First-principles data

Crystal; Symmetry; System; Method; Result
thortveitite-type indium digermanate; -; -; r²SCAN; "d_min(In–first shell) 2.128 angstrom; distance from In to its farthest first-shell neighbor 2.234 angstrom"
YSc2InN4; P2/m; under biaxial strain of +3.6% in the (001) plane; LAK; electron effective mass m* 0.38 mₑ